Mg₄Sn₃GeAs₈ (No. 1), +2% [001] uniaxial strain by LC-ωPBE -> calculated band-gap energy 5.76 eV
Rb₂LiAuH₆ (No. 139), +0.5% [100] uniaxial strain by RS-DDH -> calculated band-gap energy 4.45 eV